Formula	Symmetry	expt.	Functional	Bulk modulus [GPa]
BaSrPt	I4mm	-	PET-MAD-S 1.6 (machine-learned potential)	26
rhombohedral magnesium metasilicate	No. 155	MgSiO3 (perovskite (GdFeO3 type), Pnma): bulk modulus 246.4 GPa (Hill average)	PBEsol	212
trigonal Sn4Ge7Pb	No. 156	-	r2SCAN	53
tetragonal Mg2CuGaTe4	No. 121	-	r2SCAN	45
orthorhombic ordered Rb0.6Na0.4I	No. 71	-	HISS	12
trigonal B5AlN4As2	No. 156	-	PBEsol	199
hexagonal Zr6BSi2	No. 189	-	MACE-MPA-0 (machine-learned potential)	125
hexagonal Mg4IrRhSn2	No. 187	-	PBEsol	96
trigonal SrCa2As2	No. 164	-	PET-OMat-S+D3(BJ) (machine-learned potential)	39
hexagonal Ra2SrBr6	No. 189	-	PBEsol	33
MgZrRhIn	F-43m	-	PET-OMat-S (machine-learned potential)	105
cubic Li2ZnSi	No. 216	-	PET-OMAD-S (machine-learned potential)	59
Sr2Mn2OSe2F2	I4/mmm	-	PBEsol	68
orthorhombic NbAu	No. 67	-	PBEsol	184
trigonal RbPbIrH6	No. 156	-	PBEsol	19
tetragonal Cs4TeHI	No. 107	-	PET-MAD-S 1.6+D3(BJ) (machine-learned potential)	12